DFT results

B2Ir3 [Fdd2, orthorhombic]
functional: MACE-MPA-0 (machine-learned potential)
formation energy per atom: -0.2 eV/atom

CsInVCl6 [P312]
functional: r2SCAN+rVV10
remark: not the ground state
formation energy per atom: -1.8 eV/atom

B6HfNbSc [P-6m2, hexagonal]
functional: HSE06 hybrid DFT
formation energy per atom: -1.0 eV/atom

Cu2HfSc3 [P4/mmm, tetragonal]
functional: vdW-DF
remark: doubtful: it includes the strain energy of another functional's geometry
formation energy per atom: -0.2 eV/atom

La3YPo4 [Pm-3m]
functional: r2SCAN meta-GGA
formation energy per atom: -1.4 eV/atom

CaInMg [P-62m, hexagonal]
functional: PET-OMAD-S (machine-learned potential)
formation energy per atom: -0.4 eV/atom

Ag4Cu [P4/mmm]
functional: PET-MAD-S 1.6 (machine-learned potential)
formation energy per atom: 0.1 eV/atom

AlF6Ir [R-3, rhombohedral]
functional: r2SCAN+rVV10
formation energy per atom: -2.7 eV/atom

Cl2F4Rb3Rh [C2/m, monoclinic]
functional: DFT (PBEsol)
formation energy per atom: -2.1 eV/atom

Mg2Ga [P-62m]
functional: r2SCAN+SOC
remark: doubtful: it includes the strain energy of another functional's geometry
formation energy per atom: -0.2 eV/atom
experimental value: Mg2Ga (P-62c): formation enthalpy -35.1 kJ/mol (referred to solid Mg and solid Ga)

Cs2AgAs [Cmcm]
functional: PET-MAD-S 1.6 (machine-learned potential)
formation energy per atom: -0.5 eV/atom

Co3Fe3Pt2 [Fmmm, orthorhombic]
functional: MACE-MPA-0 (machine-learned potential)
formation energy per atom: -0.1 eV/atom